Simulation summary

In4P3As (space group R3m), (11-20) surface, 4.2 Å film / r2SCAN / electron affinity 3.5 eV
InGa4P4As (space group R3m, no. 160), (11-20)-oriented surface, 7.9 Å film / PBEsol / electron affinity 4.1 eV